DFT results

nevskite (BiSe) (P-3m1); r2SCAN+rVV10; energy of formation -0.36 eV per atom [measured: formation enthalpy = -48.1 kJ/mol (298.15 K, direct synthesis calorimetry)]
Ti4As3 (I-43d); r2SCAN+rVV10; energy of formation -1.02 eV per atom